{"compound": "diffusion of Ru in bulk bcc Mo", "method": "DFT-PBEsol", "remark": "the same calculation in r2SCAN missed its lab check", "Q_d, including any defect formation [eV]": 3.76}
{"compound": "Mn diffusion along the Σ27 (115)[1-10] symmetric tilt grain boundary in fcc Cu", "method": "DFT-PBEsol", "remark": "the same calculation in r2SCAN missed its lab check", "activation enthalpy of diffusion in the [1-10] direction, including any defect formation enthalpy [eV]": 1.72, "activation enthalpy of diffusion in the [55-2] direction, including any defect formation enthalpy [eV]": 1.89}
{"compound": "Si diffusion along the Σ13 (510)[001] symmetric tilt grain boundary in fcc Al", "method": "DFT-PBEsol", "remark": "the same calculation in r2SCAN missed its lab check", "activation enthalpy of diffusion in the [1-50] direction, including any defect formation enthalpy [eV]": 1.42}
{"compound": "diffusive transport of platinum along the Rh(111)/TiN(111) coincidence interface (TiN terminated by Ti)", "system": "coincidence-site match of 16:13 surface cells, θ = 13.9°, TiN strain -0.4%, -0.4%", "method": "DFT-PBEsol", "remark": "the same calculation in r2SCAN missed its lab check; an idealized interface; metastable, as the host can rebuild around the defect", "activation enthalpy of diffusion in the [-101] direction, including any defect formation enthalpy [eV]": 3.57, "activation enthalpy of diffusion in the [1-21] direction, including any defect formation enthalpy [eV]": 3.57, "minimum activation energy over directions, referenced to bulk diffusion [eV]": -0.41, "lowest grain-boundary diffusion activation energy relative to bulk, including the segregation energy [eV]": -0.74}
{"compound": "C diffusion along the coincidence interface of W(001) with TiN(001)", "system": "coincidence-site match of 8:9 surface cells, θ = 45°, TiN strain -0.2%, -0.2%", "method": "DFT (r2SCAN)", "remark": "this method missed its lab check; an idealized interface", "activation enthalpy of diffusion in the [010] direction, including any defect formation enthalpy [eV]": 1.95, "activation enthalpy of diffusion in the [-100] direction, including any defect formation enthalpy [eV]": 1.95, "minimum activation energy over directions, referenced to bulk diffusion [eV]": 0.35, "lowest grain-boundary diffusion activation energy relative to bulk, including the segregation energy [eV]": -2.35}
{"compound": "Ir self-diffusion in the Σ5 (210)[001] symmetric tilt GB of fcc Ir", "method": "DFT-PBEsol", "remark": "the same calculation in r2SCAN missed its lab check", "activation enthalpy of diffusion in the [001] direction, including any defect formation enthalpy [eV]": 2.82, "activation enthalpy of diffusion in the [1-20] direction, including any defect formation enthalpy [eV]": 3.22, "minimum activation energy over directions, referenced to bulk diffusion [eV]": -1.89}
{"compound": "fluorine diffusion along the (11-24)[1-100] symmetric tilt grain boundary in hexagonal close-packed ruthenium", "method": "RPBE", "remark": "the same calculation in r2SCAN missed its lab check", "activation enthalpy of diffusion in the [1-100] direction, including any defect formation enthalpy [eV]": 1.27, "activation enthalpy of diffusion in the [22-4-3] direction, including any defect formation enthalpy [eV]": 1.21, "minimum activation energy over directions, referenced to bulk diffusion [eV]": -0.74, "lowest grain-boundary diffusion activation energy relative to bulk, including the segregation energy [eV]": -2.50}
{"compound": "N diffusion along the coincidence interface of Rh(111) with Si-terminated 3C-SiC(111)", "system": "coincidence-site match of 4:3 surface cells, θ = 30°, SiC strain 0.7%, 0.7%", "method": "DFT-PBEsol", "remark": "the same calculation in r2SCAN missed its lab check; an idealized interface", "activation enthalpy of diffusion in the [-101] direction, including any defect formation enthalpy [eV]": 1.66, "activation enthalpy of diffusion in the [1-21] direction, including any defect formation enthalpy [eV]": 1.66, "minimum activation energy over directions, referenced to bulk diffusion [eV]": 0.26, "lowest grain-boundary diffusion activation energy relative to bulk, including the segregation energy [eV]": -0.57}
{"compound": "W diffusion along the Σ5 (001) twist grain boundary in fcc Rh", "method": "DFT-PBEsol", "remark": "the same calculation in r2SCAN missed its lab check", "activation enthalpy of diffusion in the [310] direction, including any defect formation enthalpy [eV]": 2.48, "activation enthalpy of diffusion in the [-130] direction, including any defect formation enthalpy [eV]": 2.45, "minimum activation energy over directions, referenced to bulk diffusion [eV]": -1.99, "lowest grain-boundary diffusion activation energy relative to bulk, including the segregation energy [eV]": -2.17}
{"compound": "Ta diffusion along the coincidence interface of Ru(0001) with Ta-terminated WC-type TaN(0001)", "system": "coincidence-site match of 16:13 surface cells, θ = 13.9°, TaN strain 2.2%, 2.2%", "method": "DFT-PBEsol", "remark": "the same calculation in r2SCAN missed its lab check; an idealized interface; metastable, as the host can rebuild around the defect", "activation enthalpy of diffusion in the [2-1-10] direction, including any defect formation enthalpy [eV]": 4.16, "activation enthalpy of diffusion in the [01-10] direction, including any defect formation enthalpy [eV]": 4.16, "minimum activation energy over directions, referenced to bulk diffusion [eV]": -1.20, "lowest grain-boundary diffusion activation energy relative to bulk, including the segregation energy [eV]": -1.42}
{"compound": "S interface diffusion at the Rh(111) ∥ TaN(0001) CSL interface (WC-type TaN, N termination)", "system": "coincidence-site match of 16:13 surface cells, θ = 13.9°, TaN strain 1.5%, 1.5%", "method": "RPBE", "remark": "the same calculation in r2SCAN missed its lab check; an idealized interface", "activation enthalpy of diffusion in the [-101] direction, including any defect formation enthalpy [eV]": 1.30, "activation enthalpy of diffusion in the [1-21] direction, including any defect formation enthalpy [eV]": 1.30, "minimum activation energy over directions, referenced to bulk diffusion [eV]": -0.77, "lowest grain-boundary diffusion activation energy relative to bulk, including the segregation energy [eV]": -2.22}
{"compound": "Mg diffusion along the coincidence interface of Cu(111) with N-terminated TiN(111)", "system": "matched at 4:3 surface cells, rotated by 30°, TiN strained by -2.4% and -2.4%", "method": "DFT (r2SCAN)", "remark": "this method missed its lab check; an idealized interface", "activation enthalpy of diffusion in the [-101] direction, including any defect formation enthalpy [eV]": 0.82, "activation enthalpy of diffusion in the [1-21] direction, including any defect formation enthalpy [eV]": 0.82, "minimum activation energy over directions, referenced to bulk diffusion [eV]": -0.97, "lowest grain-boundary diffusion activation energy relative to bulk, including the segregation energy [eV]": -2.07}
{"compound": "Ti diffusion along the coincidence interface of Mo(001) with TiN(001)", "system": "coincidence-site match of 8:9 surface cells, θ = 45°, TiN strain -0.7%, -0.7%", "method": "RPBE", "remark": "the same calculation in r2SCAN missed its lab check; an idealized interface", "activation enthalpy of diffusion in the [010] direction, including any defect formation enthalpy [eV]": 2.21, "activation enthalpy of diffusion in the [-100] direction, including any defect formation enthalpy [eV]": 2.21, "minimum activation energy over directions, referenced to bulk diffusion [eV]": -1.88, "lowest grain-boundary diffusion activation energy relative to bulk, including the segregation energy [eV]": -2.15}
{"compound": "O grain-boundary diffusion in fcc Ag along the Σ5 (310)[001] symmetric tilt boundary", "method": "RPBE", "remark": "the same calculation in r2SCAN missed its lab check", "activation enthalpy of diffusion in the [001] direction, including any defect formation enthalpy [eV]": 0.25, "activation enthalpy of diffusion in the [1-30] direction, including any defect formation enthalpy [eV]": 0.53, "minimum activation energy over directions, referenced to bulk diffusion [eV]": -0.11, "lowest grain-boundary diffusion activation energy relative to bulk, including the segregation energy [eV]": -0.72}
{"compound": "W self-diffusion along the Σ9 (221)[1-10] symmetric tilt grain boundary in bcc W", "method": "DFT (r2SCAN)", "remark": "this method missed its lab check", "activation enthalpy of diffusion in the [1-10] direction, including any defect formation enthalpy [eV]": 1.63, "activation enthalpy of diffusion in the [11-4] direction, including any defect formation enthalpy [eV]": 2.68}
{"compound": "Al diffusion along the coincidence interface of Ir(111) with Si-terminated 3C-SiC(111)", "system": "coincidence-site match of 4:3 surface cells, θ = 30°, SiC strain 1.9%, 1.9%", "method": "DFT-PBEsol", "remark": "the same calculation in r2SCAN missed its lab check; an idealized interface", "activation enthalpy of diffusion in the [-101] direction, including any defect formation enthalpy [eV]": 4.34, "activation enthalpy of diffusion in the [1-21] direction, including any defect formation enthalpy [eV]": 4.34, "minimum activation energy over directions, referenced to bulk diffusion [eV]": -0.10, "lowest grain-boundary diffusion activation energy relative to bulk, including the segregation energy [eV]": -0.39}
{"compound": "O diffusion along the coincidence interface of Ru(0001) with β-Si3N4(0001)", "system": "matched at 25:3 surface cells, rotated by 30°, Si3N4 strained by 2.6% and 2.6%", "method": "DFT (r2SCAN)", "remark": "this method missed its lab check; an idealized interface", "activation enthalpy of diffusion in the [2-1-10] direction, including any defect formation enthalpy [eV]": 2.19, "activation enthalpy of diffusion in the [01-10] direction, including any defect formation enthalpy [eV]": 2.19, "minimum activation energy over directions, referenced to bulk diffusion [eV]": 1.06, "lowest grain-boundary diffusion activation energy relative to bulk, including the segregation energy [eV]": -2.39}
{"compound": "O diffusion along the Σ9 (221)[1-10] symmetric tilt grain boundary in fcc Au", "method": "DFT-PBEsol", "remark": "the same calculation in r2SCAN missed its lab check", "activation enthalpy of diffusion in the [1-10] direction, including any defect formation enthalpy [eV]": 0.07, "activation enthalpy of diffusion in the [11-4] direction, including any defect formation enthalpy [eV]": 0.74, "minimum activation energy over directions, referenced to bulk diffusion [eV]": -0.55, "lowest grain-boundary diffusion activation energy relative to bulk, including the segregation energy [eV]": -1.11}
{"compound": "Th diffusion along the coincidence interface of Ir(111) with TiN(001)", "system": "coincidence-site match of 16:11 surface cells, θ = 4.3°, TiN strain 3.6%, 0.3%", "method": "RPBE", "remark": "the same calculation in r2SCAN missed its lab check; an idealized interface", "activation enthalpy of diffusion in the [-101] direction, including any defect formation enthalpy [eV]": 3.11, "activation enthalpy of diffusion in the [1-21] direction, including any defect formation enthalpy [eV]": 3.11, "minimum activation energy over directions, referenced to bulk diffusion [eV]": 0.24, "lowest grain-boundary diffusion activation energy relative to bulk, including the segregation energy [eV]": -1.55}